{"compound": "PbAs", "space_group": "P63/mmc", "method": "rev-vdW-DF2", "electronic DOS in a window of about ±0.2 eV centered on the Fermi energy [states/eV per atom]": 0.492, "mean Fermi speed [10⁵ m/s]": 6.067, "energy relative to the C2/m phase [meV/atom]": 26.69}
{"compound": "Hf3Pd2Al3", "space_group": "P-62m", "system": "-2% uniaxial strain along [1-100]", "method": "hybrid DFT (HSE06)", "electronic DOS in a window of about ±0.2 eV centered on the Fermi energy [states/eV per atom]": 0.425, "strain energy per atom [meV/atom]": 2.586, "stress along the uniaxial loading direction (positive for tension) [GPa]": -2.251}